First-principles data

| crystal | space group | system | functional | remark | result |
|---|---|---|---|---|---|
| amorphous indium gallium zinc oxide with an atomic ratio of In:Ga:Zn = 2:2:1 | - | O atom (bonded to 2 Ga and 1 Zn; 2.87 Å from the defect) at interstitial H (charge -1; as H on metal; nearest metals Ga at 1.6 Å, In at 2.5 Å, Zn at 3.3 Å, Zn at 3.3 Å and In at 3.3 Å) | r2SCAN | not checked against measurements; a learned potential made the glass; usually not the lowest form at this charge; without the cell's charged background, about 0.2 eV higher per unit of positive charge; with the core hole its sign may differ | ΔEB(O 1s, initial state) with respect to the pristine-film O average -0.25 eV; initial-state O 1s core-level binding energy shift relative to the same atom in the defect-free structure -0.33 eV |
| elementary step CH₃C(CH₂)(CH₃)N* + * → CH₃C(CH₂)CH₃* + N* on Mo(110) | - | - | optB88-vdW//rev-vdW-DF2 | not checked against measurements | ΔEr (each adsorbed species calculated separately) -0.36 eV |
| Σ37 (610)[001] symmetric tilt grain boundary in diamond-cubic Si | - | - | r2SCAN | - | radius of the largest sphere that contains no nucleus 2.78 Å |
| ZrO₂:(Ga,F) in the polar Pca2₁ phase, 6.25% cation-site Ga and 3.12% anion-site F | - | zero pressure, single Zr₃₀Ga₂O₆₂F₂ SQS realization, lowest switching path found with all atoms free to move independently, 32 f.u. | HSE06 on r2SCAN+rVV10 geometries | not checked against measurements; its saddle is one of uniform reversal | transition-state energy for polarization switching, relative to the initial polar state 32.1 meV per formula unit |
| baddeleyite (ZrO₂) | - | tin-for-zirconium substitution, neutral, 1e20 defects/cm³, axes a < b < c | r2SCAN + T-matrix and Boltzmann transport | this method missed its lab check; the host's anharmonic force constants fit less well than usual | κph (∥ a, 300 K) 9.65 W m-1 K-1; b-axis lattice thermal conductivity κ_lat at room temperature 11.2 W m-1 K-1; κ_lat normal to the ab plane at room temperature 8.65 W m-1 K-1 |
| superlattice of alternating rutile TiO₂ and SnO₂ layers in the (101) orientation | - | 2 cation layers alternating with 1, no applied stress, P21/c space group | PBEsol | not checked against measurements; the rutile cell can't hold a distortion that may lower it | lowest non-acoustic phonon frequency at the gamma point (36-atom cell, LO-TO splitting omitted) 100 cm-1; max. optical phonon freq. at Γ (36-atom cell, no NAC) 776 cm-1 |
| Rh(CH₂CHCH₂)₃(a) → Rh(CH₂CHCH₂)₂(a) + CH₂CHCH₂(a), RhAl(110), Al/Rh termination | - | - | r2SCAN+rVV10//rev-vdW-DF2 | this method puts whole depositions too far uphill | ΔEr (each adsorbed species calculated separately) -2.65 eV |
| H₃O⁺-mediated Si–N hydrolysis in the SiN_x cluster model SiF₃-N(SiH₃)₂ in aqueous acid | - | associative pathway, 3 additional explicit waters, etchant concentration 1 mol/L | ωB97M-V/SMD//B3LYP-D4 | this method missed its lab check | electronic energy of the pre-reaction complex with respect to the separated reactants -26.9 kJ/mol; Eel(TS1, Si-O formation) − Eel(separated reactants) -10.1 kJ/mol; electronic energy of adduct IM1 with respect to the separated reactants -24.2 kJ/mol; electronic energy change from the isolated reactants to transition state 2 (2 transfers of hydrogen) -9.5 kJ/mol; electronic energy of the second intermediate (adduct) relative to the isolated reactants -20.4 kJ/mol; relative electronic energy of TS3 (H transfer, separated reactants set to zero) -2.2 kJ/mol |
| clean W(110) surface | - | HfCl4 adsorbed on a full inhibitor layer of dichlorodimethylsilane (bound by SiMe2Cl2 → SiC2H6* + 2 Cl*; 2.0 per nm²), less one molecule per cell,, 1.48 nm² surface unit cell, gas-phase pressure of 10 Pa | transition-state theory on rev-vdW-DF2//r2SCAN+rVV10 | not checked against measurements; the inhibitors move aside, over an unknown barrier; with estimated vibrations | lg θeq for molecular adsorption at 250 °C, with no reactions considered 0.0 |
| the aqueous equilibrium C6H10N3O2⁺ ⇌ C6H9N3O2 + H⁺ | - | ligand, in any protonation state: L-histidinate | r2SCAN-D4/SMD//B3LYP-D4 with 12 explicit outer waters | the method's mean absolute error on like measurements is 2.0 log units | −log Ka at 25 °C 5.3 |
| 4H-SiC | P63mc | As on Si's site next to a vacancy of C, 4H polytype, charge +2, spin 1/2, on the hexagonal site of C and the hexagonal site of Si, about C3v symmetry, nucleus: C with 4 Si at 1.84 to 1.91 Å, 4.74 Å from the atom with the most spin, mean of 3 alike | PBEsol on HSE06 geometries | - | ¹³C isotropic hyperfine parameter a_iso 6.69 MHz; ¹³C anisotropic hyperfine parameter b (A∥ = a + 2b) 3.06 MHz; ∫(ρ↑ − ρ↓) dV over the atom's Voronoi cell 0.031 electrons |
| gaseous SiFCl3⁻ | - | doublet, anion of: trichlorofluorosilane | ωB97X-D3(BJ) | - | Hirshfeld atomic charge of Si 0.19 e; Hirshfeld atomic charge of F -0.24 e; minimum Hirshfeld charge on a single Cl atom -0.35 e; highest q_Hirshfeld among the Cl atoms -0.24 e; Hirshfeld spin on Si 0.54; Hirshfeld spin on F 0.02 |
| HF-assisted hydrolysis of the Si–Si bond in the silicon cluster model Si(SiH₃)₂(OH)-SiH₃ in aqueous solution | - | associative pathway, 3 additional explicit waters, etchant concentration 1 mol/L | ωB97M-V/C-PCM//B3LYP-D4 | this method missed its lab check | Gibbs energy of activation at 25 °C taken as the largest increase from the reactants or any preceding minimum 140.1 kJ/mol; log10 of the per-bond transition state theory rate in s⁻¹ at 25 °C in 1 M etchant -11.7 |
| non-crystalline In-Zn oxide of metal composition In:Zn = 1:2 | - | In atom (neighbours O at 2.06, 2.08, 2.15, 2.18 and 2.40 Å; nearest metal Zn at 3.03 Å; 3.04 Å from the defect) at interstitial H (charge 0; as H on metal; nearest metals Zn at 2.2 Å, In at 2.5 Å, In at 2.6 Å, In at 2.9 Å and Zn at 3.0 Å) | LAK on r2SCAN geometries | a learned potential made the glass; the structure isn't a minimum in HSE06; the isotropic part lacks core polarization; this form is never the stable one in HSE06 | isotropic part of the ¹¹⁵In hyperfine tensor -45.3 MHz; principal ¹¹⁵In hyperfine coupling constant of least magnitude -44.0 MHz; ¹¹⁵In A-tensor principal value (middle by absolute value) -44.9 MHz; A_max(¹¹⁵In) (hyperfine principal value of largest magnitude) -47.1 MHz |
| OH-terminated amorphous SiO₂ (4.1 OH nm⁻²) | - | loss peak (mostly the O-H stretch of OH bonded to Si; the higher in wavenumber of 2 such) in the infrared difference spectrum (after less before, reacting groups only, field normal to the surface, 20 cm-1 line width) of the step O-H* + Si2Cl6 → O-Si(SiCl3)Cl2* + HCl (SiCl3 = trichlorosilyl), simulation cell of 1.5 nm² | r2SCAN+rVV10 | such values missed their lab check in r2SCAN+rVV10; one small patch, and a learned potential made the glass; the product may have lower forms | vibrational frequency in the harmonic approximation 3861 cm-1 |
| aluminum- and gallium-doped Pca2_1 Hf₀.₅Zr₀.₅O₂ with the two dopants on 3.12% and 3.12% of the cation sites respectively and 1.56% of the O sites vacant for charge compensation | - | mechanically free, single SQS configuration Hf₁₅Zr₁₅AlGaO₆₃, uniform polarization flip, spacer layers turn polar and polar layers turn into spacers | HSE06 on r2SCAN+rVV10 geometries | not checked against measurements | transition-state energy for polarization switching, relative to the initial polar state 41.6 meV per formula unit |
| gaseous triisopropoxoaluminium (Al(OiPr)3) | - | O atom (bonded to C and Al; one of 3 alike), isolated-molecule calculation | r2SCAN ΔSCF on r2SCAN+rVV10 geometries | its lab check passed, but lacked some of these elements | oxygen 1s ionisation energy referred to the vacuum level and calibrated against one measured line 536.93 eV; O 1s core-level shift with respect to O bound to 2 H atoms in gaseous H₂O -2.97 eV; initial-state term of ΔEB(O 1s) relative to O attached to 2 H in H₂O gas -0.86 eV; final-state component ΔE_final of the O 1s shift from O bonded to 2 H in H₂O gas -2.11 eV |
| exit-channel complex of the gas-phase IrF₆ + Al(CH₃)₂Cl → IrClF₅ + Al(CH₃)₂F ligand exchange | - | quartet PES | PW6B95-D3(BJ)//ωB97X-D3(BJ) | not checked against measurements; strong spin-orbit coupling is left out | relative enthalpy at 298 K (vs. separated reactants) -295.5 kJ/mol |
| bare Ge(100) in the p(2×2) buckled-dimer reconstruction | - | I atom (bonded to Ge of the surface) of reacted SiH2I2 (split into H2ISi (on Ge) and I (on Ge)), at a coverage of 0.78/nm² | PBEsol ΔSCF on r2SCAN+rVV10 geometries | not checked against measurements; other products may be lower | I 3d5/2 CLS vs. Si-bonded I in gas-phase SiH₂I₂ -2.62 eV |
| N on O's site in a stack of monoclinic ZrO₂(010) between TiN(001) electrodes with 5.5 more O per nm² | - | 3-fold Zr-coordinated site in m-ZrO₂, 10.0 Å from the electrode's outermost plane at interface 1, 9.2×10¹³ cm⁻² | HSE06 | one site in one model | charge state at the electrode Fermi level -1 e; defect-to-electrode electron transfer (Bader charge analysis) -0.37; nearest-neighbor distance of the N atom, to Zr 1.98 Å; QTAIM atomic charge of N -1.64 e |
| gaseous Si(SiH3)F3 | - | name: trifluoro(silyl)silane | ωB97M-V//ωB97X-D3(BJ) | the ion is at best metastable | Si(3p) character of the attached electron's orbital at the anion's equilibrium geometry 45 %; Si(3s) character of the attached electron's orbital at the anion's equilibrium geometry 25 %; H(1s) character of the attached electron's orbital at the anion's equilibrium geometry 12 %; F(2p) character of the attached electron's orbital at the anion's equilibrium geometry 7 %; excess-electron MO fraction outside the free atoms' occupied AO shells (optimized anion) 9 %; r_rms (added-electron orbital, anion at its optimized geometry) 2.2 Å |
| gaseous ZnEt(OSiMe3) | - | name: ethyl(trimethylsiloxo)zinc | binary-encounter-Bethe (BEB) theory on Hartree-Fock orbitals with an ωB97M-V threshold | not checked against measurements | peak electron-impact total ionization cross section (TICS) 21.1 Å²; peak position of the electron-impact ionization cross section 78 eV |
| clean Ru(0001) surface | - | reaction Ru(PhEt)(Et-chd) → Ru(PhEt)* + Et-chd* (Ru(PhEt)(Et-chd) = (1-ethyl-1,4-cyclohexadiene)(ethylbenzene)ruthenium) at a full inhibitor layer of butanal (bound by butanal → C4H7O* + ½ H2; 3.8 per nm²), supercell area of 1.57 nm² | rev-vdW-DF2//r2SCAN+rVV10 | not checked against measurements; a surface atom is drawn up, over an unknown barrier; from a constrained structure, not a true saddle; its electronic state is in doubt; the inhibitors move aside, over an unknown barrier | transition-state energy referenced to the reactants at infinite separation 4.83 eV; activation barrier relative to the adsorbed state 5.61 eV; inhibitor-induced shift in transition-state energy (inhibited minus uninhibited surface, each at its best site) 6.49 eV |
| gaseous Ni(iPr-amd) | - | name: (N,N'-diisopropylacetamidinato)nickel | ωB97M-V//ωB97X-D3(BJ) | not checked against measurements | vertical ionization potential 6.47 eV; adiabatic ionization energy (AIE) 6.29 eV; electron affinity at the fixed neutral geometry 0.15 eV |
| pair of neutral Mo and Pd atoms in vacuum | - | most stable electronic state found, E = 0 for the dissociated atoms | scalar-relativistic Hartree-Fock | not checked against measurements | potential energy of interaction with the atoms 0.7 Å apart 943.3 eV; potential energy of interaction with the atoms 0.8 Å apart 550.6 eV; potential energy of interaction with the atoms 0.9 Å apart 324.5 eV; potential energy of interaction with the atoms 1 Å apart 196.4 eV; potential energy of interaction with the atoms 1.1 Å apart 121.8 eV; potential energy of interaction with the atoms 1.2 Å apart 76.88 eV |
| a-Al₂O₃ with a surface OH coverage of 7.2 per nm² | - | reaction O-H* + WF6 → O-WF5* + HF at a full inhibitor layer of aniline (bound by aniline + OH* → C6H6N* + H2O; 4.5 per nm²), 1.11 nm² surface unit cell, gas-phase pressure of 10 Pa | transition-state theory on r2SCAN+rVV10 | not checked against measurements; a higher saddle may lie on the way; an unconfirmed saddle; one patch of a glass that a learned potential made; the slab has a lower form; with estimated vibrations | log10 of the prefactor of the reaction from the adsorbed state in s⁻¹ at 400 °C 11.0; log10 k_fwd (k_fwd in s⁻¹, adsorbed reactant) at 400 °C -6.1 |
| dipolar dissociation (DD) channel e⁻ + BOF → O⁻ + [BF]⁺ + e⁻ (gas phase) | - | - | r2SCAN-D4//ωB97X-D3(BJ) | not checked against measurements | 0 K thermochemical threshold energy 16.81 eV |
| splitting of the silicon model compound SiH₂(SiH₃)-SiH₃ at the Si-Si bond by the HF₂⁻ anion in water | - | associative pathway, 3 additional explicit waters, etchant concentration 1 mol/L | ωB97M-V/SMD//B3LYP-D4 | this method missed its lab check | ΔG of the product complex vs. separated reactants (25 °C) -66.2 kJ/mol |
| bare TiN(100) | - | reaction Ru(EtCp)2 → C14H17Ru* + H* (by C-H scission, on the surface's metal atoms; Ru(EtCp)2 = bis(ethylcyclopentadienyl)ruthenium) at a full inhibitor layer of butanethiol (bound by BuSH → C4H9S* + ½ H2; 5.6 per nm²), less one molecule per cell,, 1.78 nm² cell | r2SCAN+rVV10 | not checked against measurements; from a constrained structure, not a true saddle; the inhibitors move aside, over an unknown barrier; the reference layer relaxed to a lower form | transition-state energy referenced to the reactants at infinite separation 2.32 eV; activation barrier relative to the adsorbed state 2.94 eV; inhibitor-induced shift in transition-state energy (inhibited minus uninhibited surface, each at its best site) 1.99 eV |
| ZnTe | - | cobalt-for-zinc substitution | r2SCAN+rVV10 with HSE06 band edges | this method missed its lab check on levels | zero-phonon transition energy for hole capture by the q = -1 defect 1.42 eV; Franck-Condon shift dFC for capture of a hole by a center of charge -1 0.16 eV; average phonon energy for hole capture in charge state -1 17 meV; Huang–Rhys factor (lower bound) for hole capture in the -1 charge state 9.0; classical barrier for nonradiative hole capture in charge state -1 2.57 eV; luminescence band width at room temperature for capture of a hole by the defect with charge -1 0.22 eV |
| gas-phase dissociative electron attachment e⁻ + nBuSH → CH3CH2CH2CH2S⁻ + H | - | parent molecule: 1-butanethiol | CCSD(T)//ωB97X-D3(BJ) | not checked against measurements | 0 K thermochemical threshold energy 1.71 eV |
| Ta2Se | P4/nmm | r2SCAN structure | r2SCAN+SOC + Boltzmann transport with a constant mean free path | the same calculation in r2SCAN missed its lab check; without dispersion, so weakly bound layers or chains may lie too far apart; the mean Hall coefficient's sign depends on the scattering that is assumed; so anisotropic that a polycrystal's value can lie far from the mean | ordinary low-field Hall coefficient RH for B ∥ a at 295 K (negative for electrons) -17.1 ×10⁻¹⁰ m³/C; low-field ordinary Hall coeff. (295 K, B ∥ c, n-type negative) 6.95 ×10⁻¹⁰ m³/C; ordinary RH at 295 K (low-field limit, directional average, negative if electron-like) -9.06 ×10⁻¹⁰ m³/C |